DFT results

HSE06 on r²SCAN geometries predicts that a Ga atom (bonded to 4 O at 1.83 to 1.86 Å) in a-InGaZnO4 (cooling rate 3 K/ps) (sample 1, generated by quenching, no defect introduced) (remark: such values missed their lab check; a learned potential made the glass) has a ⁷¹Ga QCC (C_Q) of -17.8 MHz. r²SCAN-D4/SMD//B3LYP-D4 predicts that the Si–O cleavage reaction Si(CH3)3–OSiH3 + H2O in aqueous solution (ethylenediamine-assisted, cluster model of low-k OSG) (3 additional explicit H₂O, etchant at 1 mol L⁻¹, associative reaction path) (remark: this method missed its lab check; the change with temperature is unreliable) has a base-10 logarithm of the per-bond Eyring rate in s⁻¹ at 80 °C and an etchant concentration of 1 mol L⁻¹ of -1.3. PBEsol predicts that an individual titanium atom adsorbed on Si(111) whose outermost atoms are each terminated by one hydrogen atom (surface reaction allowed) (remark: the same calculation in r2SCAN+rVV10 missed its lab check; it reacts with the surface, and a lower structure may well be missing) has an atomic binding energy to the surface, referenced to the atom in vacuum (positive if bound) of 3.51 eV. LDA predicts that Sm-doped, O-deficient tetragonal ZrO2 (P42/nmc) with Sm on 12.5% of cation sites and compensating vacancies on 3.12% of O sites (fully relaxed Zr28Sm4O62 supercell, one special quasi-random structure) (remark: the same calculation in r2SCAN+rVV10 missed its lab check; the cell is held, and may deform if free) has a direction-averaged clamped-strain static permittivity of 36.9, a lowest principal static κ at fixed strain of 27.8, an intermediate principal static dielectric constant at constant strain of 38.1 and a maximum principal value of the clamped static dielectric tensor (constant strain) of 44.9. ωB97M-V/SMD//B3LYP-D4 gives the second intermediate in the aqueous cleavage of the Si-Si bond of SiH2(OH)-Si(SiH3)2GeH3 (a cluster model of SiGe) by HF2⁻ (3 further explicit waters, etchant at 1 mol/L, associative path; at this point: adduct) a WBI(Si–Si_leaving) of 0.93, a charge of the central Si in Knizia's intrinsic atomic orbital scheme of 0.95 e, an IAO charge on the leaving Si of -0.19 e and a new-bond Si–F Wiberg index of 0.45. rev-vdW-DF2//r²SCAN+rVV10 gives the reaction C2H3O2* → CH3* + CO2 at a full inhibitor layer of acetic acid (bound by AcOH → C2H3O2* + ½ H2; 7.6 per nm²) on bare Ru(0001) surface (A = 1.57 nm² per cell) (remark: r2SCAN+rVV10 missed its lab check on layers' densities and losses; other bonds change too) an Ea of 3.03 eV and a ΔEr (gaseous product desorbed) of 1.17 eV. r²SCAN-D4//ωB97X-D3(BJ) gives the post-reactive complex in the gas-phase abstraction reaction of InF3 with CH3 to give InF2 and CH3F (calculated as a doublet) (remark: not checked against measurements) a ΔH(298 K) relative to separated reactants of -77.3 kJ mol⁻¹. HSE06 predicts that the V_Si–P_Si pair in 4H-silicon carbide (4H polytype, charge -2, spin 1/2, on the hexagonal site of Si and the quasi-cubic site of Si, about C1 symmetry, nucleus: Si with 4 C at 1.83 to 1.91 Å, 1.83 Å from the atom with the most spin, the lower in isotropic coupling's size of 2 such) (remark: the isotropic part lacks core polarization) has a ²⁹Si a_iso of 30.8 MHz and a b(²⁹Si) (A∥ = a + 2b) of 0.66 MHz. transition-state theory on optB88-vdW//r²SCAN+rVV10 gives the reaction [C2H3O]* + Ru(EtCp)2 → EtCp* + [C2H3O]Ru(EtCp)* (Ru(EtCp)2 = bis(ethylcyclopentadienyl)ruthenium) at a full inhibitor layer of acetic acid (bound by AcOH → C2H3O* + O* + ½ H2; 3.9 per nm²) on bare Mo(110) (1.54 nm² cell, gas at 10 Pa) (remark: not checked against measurements; an unconfirmed saddle; its electronic state is in doubt; with estimated vibrations) a log10(k/s⁻¹) from the adsorbed state at 250 °C of -13.7. HSE06 predicts that potassium [Im-3m, cubic] (geometry optimized at the r²SCAN level) has a ρ₀λ product (constant mean free path approximation) of 22.9 ×10⁻¹⁶ Ω m². rev-vdW-DF2 predicts that CH3CCHC(CH3)O* → CH3CCHCCH3* + O* on Al/Rh-terminated RhAl(110) (remark: not checked against measurements) has a reaction energy at infinite separation of the adsorbed species of -0.31 eV. HSE06 on r²SCAN geometries gives InAs (F-43m) with Si on 3.7% of the As sites (6.6×10²⁰ cm⁻³) (periodic array of neutral dopants, at the undoped r2SCAN+rVV10 lattice, no spin-orbit coupling) (remark: this method missed its lab check) an increase in the optical gap ΔEg,opt of 0.379 eV, a hole optical mass of 0.453 m₀ and an unscreened plasma frequency of 1.42 eV. r²SCAN on HSE06 geometries gives the point defect Mn_Si in β-silicon nitride [P6_3/m, hexagonal] (charge 0, spin 3/2, about Cs symmetry, nucleus: N with 2 Si at 1.72 Å and 1 Mn at 1.83 Å, 1.83 Å from the atom with the most spin) a CQ(¹⁴N) of -2.55 MHz and a net unpaired spin inside the atomic Voronoi polyhedron of 0.040 electrons. optB88-vdW//rev-vdW-DF2 predicts that OH adlayer on the Si-terminated WSi2(112) surface (tetragonal phase) (in-plane cell area 1.24 nm²) (remark: not checked against measurements; the surface itself rearranges) has a ΔEf per adsorbate at 7.2 nm^-2 vs. H2O(g) and H2(g), mean of -1.28 eV, a ΔEf per adsorbate at 9.6 nm^-2 vs. H2O(g) and H2(g), mean of -1.22 eV, a ΔEf per adsorbate at 12.1 nm^-2 vs. H2O(g) and H2(g), mean of -1.17 eV and a ΔEf per adsorbate at 14.5 nm^-2 vs. H2O(g) and H2(g), mean of -1.07 eV. PBE0-D3(BJ) predicts that the gas-phase reaction TeI → Te + I (remark: spin-orbit coupling is treated only roughly) has a Te-I bond length to the leaving ligand in the reactant of 2.644 Å, a total Wiberg-Mayer bond order to the leaving ligand of 1.20, a relaxed force constant of the cleaved bond, before cleavage of 190 N/m, a Bader charge of the leaving ligand in the reactant of -0.16 e and a De (frozen fragment geometries) of 221 kJ mol⁻¹. optB88-vdW on rev-vdW-DF2 geometries gives an ordered monolayer of the thiol C8H18S (R-SH → RS* + ½ H2, R = octyl) on pristine Ir(111) (surface density 5.24 molecules per nm², 1 in each cell) (remark: this kind of calculation missed its lab check; such changes were mostly too negative; noisy by about 0.05 eV) a coating-induced work function change of -2.31 eV.